Simulation summary

With r2SCAN+rVV10, we obtain for C2H6Hg [P21/c] (at 0.5 GPa) (remark: doubtful) a hole mass (harmonic mean over directions) of 2.420 m_e.

Calculations on H2TeNF5 [#4] with GW (G0W0 from PBE) yield a calculated band gap of 6.62 eV.

Calculations on RbNaPo [#129] with DFT-PBEsol yield a volume of 38.8 Å³ per atom.

Calculations on VW3Se6Te2 [#187] with r2SCAN+D3(BJ) yield a spin polarisation near the Fermi level of -33.16 % and a largest spin moment on one atom of 1.046 μB.